Calculated properties

Crystal & Space group & Method & Mean density of states in a window of roughly ±0.2 eV centred on E$_{F}$ [states/eV per atom] & Fermi-surface average of v$_{F}$ [10⁵ m/s] \\
\hline
hexagonal yttrium phosphide (YP$_{2}$) & No. 191 & WC & 0.372 & 9.399 \\